pristine GaAs(110), reacted Si2Cl6 (split into Cl5Si2 (on As) and Cl (on Ga)), adsorbed at a surface density of 0.74 × 10¹⁴ per cm² | r²SCAN on r²SCAN+rVV10 geometries (remark: other products may be lower) | adsorption-induced vacuum level shift ΔE_vac (relative to the surface without adsorbate): 0.06 eV
gas-phase dissociative electron attachment e⁻ + SbCl3(NMe3) → SbCl2(NMe3) + Cl⁻ | r²SCAN-D4//ωB97X-D3(BJ) (remark: not checked against measurements) | thermodynamic threshold energy at 0 K: -0.07 eV
missing O atom near the interface of a HfSiO4 film on Si(001), 4.4 Å into the amorphous HfSiO4 from interface 2, the lower (001) face of Si against HfSiO4, at a site bonded to 1 Hf + 2 Si, Fermi level at the VBM of Si, against O2 molecules | HISS (remark: one site in one model; includes a wider rearrangement of the stack; not converged with the cell's size; not checked against measurements) | defect formation energy E_f for q = 0: 5.37 eV
P21/c monoclinic phase of Hf0.5Zr0.5O2 with Sc dopants on 6.25% of cation sites and P co-dopants on 6.25%, fully relaxed, single Hf14Zr14Sc2P2O64 SQS | GGA-PBEsol | average low-frequency dielectric constant at constant strain: 19.4 | smallest principal component of the clamped static dielectric tensor: 16.7 | intermediate principal value of the clamped static dielectric tensor: 19.3 | largest principal static relative permittivity ε^S: 22.2
the third intermediate in the aqueous cleavage of the Si-N bond of Si(NH2)F2-N(SiH3)2 (a cluster model of silicon nitride) by HO2⁻ (keeping its O-O bond), 3 further explicit waters, etchant at 1 mol/L, associative path; at this point: adduct | ωB97M-V/SMD//B3LYP-D4 | WBI of the Si–N bond to the leaving group: 0.62 | IAO charge on the central Si atom: 1.84 e | IAO charge on the leaving N: -1.33 e
Si–N bond cleavage in Si(OH)3-N(CH3)SiH3 (a cluster model of SiCN) by OH⁻ in aqueous solution, with 3 extra explicit water molecules and 1 M etchant, via an associative route | ωB97M-V/SMD//B3LYP-D4 (remark: this method missed its lab check; the change with temperature is unreliable; ωB97M-V's Si-N barriers are far below those from measured etch rates) | Δ‡G at 80 °C (greatest increase from the reactants or any preceding local minimum): 59.6 kJ mol⁻¹ | base-10 logarithm of the per-bond Eyring rate in s⁻¹ at 80 °C and an etchant concentration of 1 mol L⁻¹: 4.0
Si(100)-(2×1), with one Cl on each dimer atom, surface Cl atom (bonded to Si of the adsorbate; 1.7 Å above the adsorbate-free surface's top heavy atom) beside reacted SiH2 (turned into ClH2Si (with Cl from the slab, on Si)), coverage 0.85 per nm² | r²SCAN+rVV10 (remark: other products may be lower) | interatomic distance of the Cl-Si bond (substrate to adsorbate): 2.05 Å
unmodified platinum (111), ordered monolayer of the phosphonic acid C10H6F17O3P (R-PO(OH)2 → RPO3H* + ½ H2, R = 1H,1H,2H,2H-perfluorodecyl), Γ = 3 molecules nm⁻², 1/cell | rev-vdW-DF2 (remark: this kind of calculation missed its lab check) | monolayer thickness (top atom of the uncoated surface to top atom of the molecules, excluding H): 13.3 Å
LaF3(0001), reaction La(acnac)2* + F* → La vacancy + LaF(acnac)2(g) (acnac = 4-iminopent-2-en-2-olate) at a top La atom (originally bonded to 9 F), 1.33 nm^2 surface supercell | HSE06-D3(BJ)//r²SCAN+rVV10 (remark: not checked against measurements; a state may be metastable) | E_des of the etch product: 5.44 eV
a-Ga-Zn-O (cation ratio Ga:Zn = 2:1), O atom (bonded to 3 Ga; 3.14 Å from the defect) at interstitial H (charge -1; as H on metal; nearest metals Ga at 1.6 Å, Ga at 3.3 Å, Ga at 3.4 Å, Ga at 3.5 Å and Ga at 3.5 Å) | LAK on r²SCAN geometries (remark: such values missed their lab check; a learned potential made the glass; usually not the lowest form at this charge) | electric quadrupole coupling constant C_Q of the O-17 nucleus: 5.67 MHz
H loss from adsorbed SiH3CH3 to give SiH2CH3* and H* on the Ni/Si termination of NiSi(111) after preadsorption of 8.6 CO/nm², cell cross-section 1.16 nm^2 | r²SCAN+rVV10//rev-vdW-DF2 (remark: the same calculation in rev-vdW-DF2 missed its lab check on clean surfaces' barriers; the surface itself rearranges; the layer rearranges into a higher form than its reference, and a lower one may exist) | reverse barrier referenced to the products adsorbed separately: 1.11 eV
initially clean ZrN(100) after adsorption of 19.1 O atoms per nm², 0.84 nm^2 surface supercell | r²SCAN+rVV10 (remark: a rebuilt layer, which a real surface needn't reach; from a provisional projection; the slab may be too thin) | mean O-Zr ICOHP for added oxygen bonded to 3 Zr: -4.56 eV | ICOBI bond index of the O–Zr bonds, averaged over added O with Zr coordination number 3: 0.60